Calculations on wurtzite cadmium selenide (uniaxially strained by +3% along [0001], zero transverse strain) with PET-OMAD-S+D3(BJ) (machine-learned potential) (remark: without LO-TO splitting) yield a highest Γ-point phonon frequency of 181 cm⁻¹.